Task: estimate the revPBE result for RhCu (P-6m2).
Answer: magnetic moment 0.2 μB per atom

Task: estimate the WC result for a film with its surfaces parallel to the (0001) planes of Al (aluminum) (t ≈ 12 Å, outermost Al atoms replaced with Fe).
Answer: magnetic moment 1.0 μB per atom